DFT results

[TASK] an O vacancy near the interface of Al2O3 on As-terminated GaAs(001), 1.8 Å into the amorphous Al2O3 from interface 1, the upper As-terminated (001) face of GaAs against Al2O3 (remark: one site in one model; a metastable level in HSE06; the glass itself may hold the carrier; the same calculation in HSE06 missed its lab check): energy of the 0/-1 transition level relative to the valence-band edge of GaAs = 1.43 eV, energy of the -1/-2 transition level relative to the valence-band edge of GaAs = 1.44 eV